Within LDA, Al10 Ti1 Zn4 Zr1 (P-1) is found to have an average DOS within approximately ±0.4 eV of the Fermi level of 0.336 states/eV per atom.
Within HSE06, La1 N6 Y5 (C2/m) is found to have a computed max. energy gap near E_F of 1.042 eV and a computed occupied-unoccupied gap of 1.042 eV.
Y3ScGeBiTe2 (Pm) was studied in PBEsol, where its E_form equals -1.17 eV atom⁻¹.
Within r²SCAN, Ba1 S4 Sr3 (P4/mmm) (remark: doubtful) is found to have an electron effective mass m* of 0.44 m_0.
Within r2SCANh, Cu1 Ga1 Hg2 Te4 (I-42m) is found to have a computed energy gap of 0.51 eV.
The (110) surface of Nb2FePd (P4/mmm) (7.9 Å film) was studied in TM, where its average DOS within approximately ±0.2 eV of the Fermi level equals 0.877 states/eV per atom.
Within HSE06, a neutral Pt vacancy defect (5-fold site) in Al4 La2 Ni1 Pt3 (P-4m2) (supercell size: 30 atoms, reference: pure elements) (remark: doubtful: it includes the strain energy of another functional's geometry) is found to have a defect formation enthalpy ΔH_f of 3.44 eV.
As measured, BaGe2 (Pnma) has a band gap of 1.0 eV (orthorhombic). Within DD-r2SCANH, orthorhombic barium digermanide is found to have a computed max. energy gap near E_F of 1.179 eV and a computed occupied-unoccupied gap of 1.179 eV.
Te substituting for P in rock-salt InP (Fm-3m) (1 in 27) was studied in r2SCAN+rVV10+SOC (remark: doubtful: it includes the strain energy of another functional's geometry), where its ΔE_sub equals -0.28 eV.
Within r²SCAN, a neutral W vacancy (next to 3 Mo, 2 Nb and 3 W) in NbW4Mo (P3m1) (36-atom cell, from the pure elements) (remark: doubtful) is found to have a defect formation enthalpy ΔH_f of 3.55 eV.
A (110)-oriented surface of lanthanum niobate (Cmc2_1) (7.6 Å slab) was studied in r2SCAN+D3(BJ), where its ionization energy equals 6.02 eV.
A (010)-oriented surface of Mg1 Pt2 Sn3 Sr2 (Cm) (8.8 Å slab) was studied in HSE06, where its computed energy gap equals 0.00 eV.
Ag substituting for Hf in rock-salt HfC (Fm-3m) (1 in 16) was studied in PBEsol, where its ΔE_sub equals 7.25 eV.
Au substituting for Co (site 2 of 3) in Co5Al4Ge (P4/mmm) (1 in 20) was studied in PBEsol, where its unit-cell parameter a equals 2.855 Å, its c lattice constant equals 14.24 Å, its mean dopant-site bond length (CN = 8) equals 2.578 Å and its volume change per atom equals 2.151 %.
Within r²SCAN, a (11-20)-oriented surface of In3 Ni1 Pd1 (P-3m1) (6.7 Å slab) is found to have a specific surface energy of 0.98 J/m².
Within PBEsol, Ga1 Y4 Zn3 (R-3m) is found to have an average DOS within approximately ±0.4 eV of the Fermi level of 0.821 states/eV per atom.
Within HSE06+D3, Hf4 Se10 Zr1 (C2/m) is found to have an atomic volume of 25.6 Å3/atom.
Experiment gives MgO (Fm-3m) a band gap of 8.0 eV (probably optical gap). Within CAM-B3LYP, magnesium oxide (Ibam) is found to have a computed max. energy gap near E_F of 8.013 eV and a computed occupied-unoccupied gap of 8.013 eV.
Within r2SCAN+rVV10, orthorhombic dichromium boride is found to have an average DOS within approximately ±0.4 eV of the Fermi level of 0.752 states/eV per atom.
Within PBEsol, a (10-11)-oriented surface of Co1 Cu2 Pt2 (R-3m) (9.2 Å slab) is found to have an average DOS within approximately ±0.2 eV of the Fermi level of 0.833 states/eV per atom, a spin polarization ratio near the Fermi energy of -48.67 % and a largest on-site spin moment of 2.004 Bohr magnetons.
Within r2SCAN+SOC, a (110)-oriented surface of Cu1 Ga1 Hf1 Pd1 (F-43m) (8.8 Å slab) is found to have an average DOS within approximately ±0.2 eV of the Fermi level of 0.569 states/eV per atom.
Within PBEsol+DMFT, a free-standing 2D crystal of Br6 Cd1 Mn2 (C2/m) (number of layers: 2) is found to have a max. long-lived d moment (PM state) of 4.872 Bohr magnetons and a highest instantaneous on-site magnetic moment of the d electrons of 4.885 Bohr magnetons.
Within HSE06, a Sb-on-Sn substitution (site 2 of 3) in Mg4 Pd2 Sn5 (P2/m) (site fraction 1/15) (remark: doubtful) is found to have a ΔE_sub of 0.00 eV.
Zr4Au4Al3Ga (P-43m) was studied in LDA (remark: doubtful: it includes the strain energy of another functional's geometry), where its energy of mixing ΔE_mix (reference states: ZrAuGa and ZrAuAl, both in space group F-43m) equals -0.128 meV per atom.